First-principles data

chalcopyrite CuBSe2 in I-42d, temperature: 600, doping: 20 by DFT (r2SCAN) → thermoelectric power factor (PF) along the most favorable axis divided by that of an untextured polycrystal, for holes 1.06
RbCuTe in Pmma by DFT (r2SCAN) → thermoelectric power factor (PF) along the most favorable axis divided by that of an untextured polycrystal, for holes 2.28
hexagonal Li3P, temperature: 600, doping: 20 by DFT (r2SCAN) → thermoelectric power factor (PF) along the most favorable axis divided by that of an untextured polycrystal, for holes 1.35
Be1 Li1 P1 in P4/nmm, temperature: 600, doping: 20 by DFT (r2SCAN) → thermoelectric power factor (PF) along the most favorable axis divided by that of an untextured polycrystal, for holes 1.18